ScPt9Sn2 (P4/mmm)
functional: r2SCAN
plasma frequency: 2.66 eV
rms Fermi velocity: 3.07 ×10⁵ m/s
resistivity times mean free path: 22.8 ×10⁻¹⁶ Ω m²
lowest plasma frequency: 2.57 eV
highest plasma frequency: 2.70 eV
resistivity times mean free path along best axis: 22.3 ×10⁻¹⁶ Ω m²